First-principles data

Within HSE06, a defect pair of a F dopant on an O site and a N dopant on an O site in monoclinic zirconia (P2_1/c) (charge -1, spin 1/2, on the O site with 4 Zr at a mean 2.21 Å and the O site with 3 Zr at a mean 2.09 Å, about C1 symmetry, nucleus: Zr with 7 O at 2.06 to 2.30 Å, 5.7 Å from the atom with the most spin) (remark: hardly checked against measurements for such a metal; the orbital term is left out, and may be large; the isotropic part lacks core polarization) is found to have a ⁹¹Zr dipolar hyperfine term T (A∥ = a_iso + 2T) of 0.49 MHz. Within HSE06, a defect pair of a Zr dopant on a Hf site and a Zr dopant on a Hf site in orthorhombic hafnium oxide (Pca2_1) (charge -1, spin 1/2, about C1 symmetry, nucleus: Zr with 7 O at 2.08 to 2.40 Å, part of the defect, 3.23 Å from the atom with the most spin) (remark: hardly checked against measurements for such a metal; the electron may be partly the host's own; the orbital term is left out, and may be large; the isotropic part lacks core polarization) is found to have a ⁹¹Zr dipolar hyperfine term T (A∥ = a_iso + 2T) of -8.91 MHz. A defect pair of a C dopant on an O site and a Sc dopant on a Hf site in HZO (Pc) (polar orthorhombic phase, Hf and Zr in alternate (001) planes, charge 0, spin 1/2, on the O site with 2 Hf and 1 Zr at a mean 2.11 Å, about C1 symmetry, nucleus: Zr with 6 O at 2.04 to 2.34 Å and 1 C at 2.36 Å, 2.36 Å from the atom with the most spin) was studied in r²SCAN on HSE06 geometries (remark: this charge is never the stable one; the isotropic part lacks core polarization; in a test radical the isotropic part was over 25% off the all-electron value), where its ⁹¹Zr dipolar hyperfine term T (A∥ = a_iso + 2T) equals -8.50 MHz. A Zr dopant on an Al site in aluminum nitride (charge -1, spin 1, about C3v symmetry, nucleus: Zr with 5 N at 2.14 to 2.66 Å, part of the defect and with the most spin) was studied in PBEsol on HSE06 geometries (remark: hardly checked against measurements for such a metal; the orbital term is left out, and may be large; the isotropic part lacks core polarization), where its ⁹¹Zr dipolar hyperfine term T (A∥ = a_iso + 2T) equals -6.67 MHz. Interstitial H next to interstitial H in ZrSiO4 (I41/amd) (charge -1, spin 1/2, about C1 symmetry, nucleus: Zr with 8 O at 2.15 to 2.30 Å and 2 H at 2.29 to 2.46 Å, 3.63 Å from the atom with the most spin) was studied in DD-PBE0 on HSE06 geometries (remark: hardly checked against measurements for such a metal; this charge is never the stable one; the orbital term is left out, and may be large; the isotropic part lacks core polarization), where its ⁹¹Zr dipolar hyperfine term T (A∥ = a_iso + 2T) equals 3.62 MHz.